crystal  functional  work of separation [J/m2]  shortest nearest-neighbour distance across the interface [Å]  contact potential V<sub>c</sub> [eV]
body-centered cubic Li(111) on top of tetragonal Ta<sub>2</sub>Si(112)  r2SCAN+rVV10  2.27  2.49  -1.23